Q: What does optPBE-vdW give for HgLa4Pt6Sn8Zn [I-42m] (remark: doubtful: the cell and its end members may not have kept one structure)?
A: The mixing energy relative to La2Pt3ZnSn4 and La2Pt3HgSn4 in the P-4m2 structure is -2.151 meV/atom.